formula, case, functional, remark, "pairing energy (Mg_Hf (q = 0) + Nb_Hf (q = +1) -> (Mg_Hf–Nb_Hf) (q = +1), positive means attraction) [eV]"
baddeleyite-type HfO2, Mg_Hf-Nb_Hf complex, PBE0, the host may rearrange around Mg_Hf–Nb_Hf(+1), 0.24